Calculated properties

Task: estimate the HSE result for Ca on Hf's site next to Ta on Hf's site in monoclinic HfO2 (P21/c) (in its lowest form at each charge) (remark: the supercell may bias an open shell's anisotropy; not checked against measurements).
Answer: formation energy shift per percent of tensile biaxial (001) strain, q = -2, at E$_{F}$ = E$_{V}$ -184 meV/% and ∂E$_{form}$/∂ε for [100] uniaxial loading with free lateral relaxation, tensile strain positive, charge -2, Fermi energy at the VBM -120 meV/%

Q: What does HSE give for the Mo–F complex (Mo$_{In}$–F$_{i}$) in bixbyite In$_{2}$O$_{3}$ (Ia$\bar{3}$) (most stable configuration of each charge state) (remark: the supercell may bias an open shell's anisotropy; not checked against measurements)?
A: The minimum dE_f/dε over defect orientations for biaxial tensile strain in the (001) plane, charge state 0 is -21 meV/%, the upper bound over defect orientations of the formation energy change per unit tensile biaxial strain in the (001) plane, defect charge 0 is -5 meV/%, the minimum ∂E$_{form}$/∂ε over orientations, uniaxial tension along [110] with lateral relaxation, charge state 0 is -24 meV/% and the highest slope of formation energy vs. tensile strain among defect orientations, uniaxial stress along [110], charge 0 is 16 meV/%.

Q: What does r²SCAN give for substitutional Fe on the Y site in cubic Y$_{2}$O$_{3}$ (Ia$\bar{3}$) (most stable configuration of each charge state) (remark: the supercell may bias an open shell's anisotropy; not checked against measurements)?
A: The lower bound over defect orientations of the formation energy change per unit tensile biaxial strain in the (001) plane, charge +1, Fermi level at VBM is 92 meV/%, the upper bound over defect orientations of the formation energy change per unit tensile biaxial strain in the (001) plane, charge +1, Fermi level at VBM is 166 meV/%, the strain derivative of the defect formation energy for uniaxial stress along [110] (tensile strain positive), charge state +1, E$_{F}$ at the VBM, minimum over defect orientations is 19 meV/% and the max ∂E$_{form}$/∂ε for [110] uniaxial stress, tension positive, maximum taken over orientations, charge state q = +1, ε$_{F}$ = VBM is 114 meV/%.

Task: estimate the HSE result for Zn on Al's site next to a vacancy of O in alpha-Al2O3 (R-3c) (in its lowest form at each charge) (remark: the supercell may bias an open shell's anisotropy; not checked against measurements).
Answer: biaxial strain coefficient of the formation energy, (001) plane, tensile strain positive, charge state q = 0 -93 meV/%, minimum ∂E$_{form}$/∂ε over orientations, uniaxial tension along [100] with lateral relaxation, charge state 0 -66 meV/% and highest slope of formation energy vs. tensile strain among defect orientations, uniaxial stress along [100], charge 0 7 meV/%

Task: estimate the HSE result for substitutional Cd on the Ga site in monoclinic Ga$_{2}$O$_{3}$ (most stable configuration of each charge state) (remark: the supercell may bias an open shell's anisotropy; not checked against measurements).
Answer: formation energy shift per percent of tensile biaxial (001) strain, q = +1, at E$_{F}$ = E$_{V}$ -130 meV/% and ∂E$_{form}$/∂ε for [100] uniaxial loading with free lateral relaxation, tensile strain positive, charge +1, Fermi energy at the VBM -12 meV/%

Task: estimate the r²SCAN result for the Al–Al complex (Al$_{Si}$–Al$_{Si}$) in sinoite (Si$_{2}$N$_{2}$O) (most stable configuration of each charge state) (remark: the supercell may bias an open shell's anisotropy; not checked against measurements).
Answer: biaxial strain coefficient of the formation energy, (001) plane, tensile strain positive, charge state q = 0 -179 meV/% and strain derivative of the defect formation energy under uniaxial tension along [100], charge state 0 -104 meV/%

Task: estimate the HSE result for substitutional vanadium on the Hf site in zircon-type HfSiO$_{4}$ (most stable configuration of each charge state) (remark: the supercell may bias an open shell's anisotropy; not checked against measurements).
Answer: formation energy shift per percent of tensile biaxial (001) strain, q = -2, at E$_{F}$ = E$_{V}$ -44 meV/%, strain derivative of the defect formation energy for uniaxial stress along [100] (tensile strain positive), charge state -2, E$_{F}$ at the VBM, minimum over defect orientations -27 meV/% and max ∂E$_{form}$/∂ε for [100] uniaxial stress, tension positive, maximum taken over orientations, charge state q = -2, ε$_{F}$ = VBM -16 meV/%

Task: estimate the DD-r²SCAN result for the Ga–vacancy complex (Ga$_{Mg}$–V$_{Mg}$) in MgO (most stable configuration of each charge state) (remark: the supercell may bias an open shell's anisotropy; not checked against measurements).
Answer: minimum dE_f/dε over defect orientations for biaxial tensile strain in the (001) plane, charge state 0 -27 meV/%, upper bound over defect orientations of the formation energy change per unit tensile biaxial strain in the (001) plane, defect charge 0 20 meV/%, minimum ∂E$_{form}$/∂ε over orientations, uniaxial tension along [110] with lateral relaxation, charge state 0 -13 meV/% and highest slope of formation energy vs. tensile strain among defect orientations, uniaxial stress along [110], charge 0 22 meV/%

Task: estimate the HSEsol result for the F–Sc complex (F$_{O}$–Sc$_{Zr}$) in baddeleyite (ZrO$_{2}$) (most stable configuration of each charge state) (remark: the supercell may bias an open shell's anisotropy; not checked against measurements).
Answer: formation energy shift per percent of tensile biaxial (001) strain, q = +1, at E$_{F}$ = E$_{V}$ 9 meV/% and ∂E$_{form}$/∂ε for [100] uniaxial loading with free lateral relaxation, tensile strain positive, charge +1, Fermi energy at the VBM 17 meV/%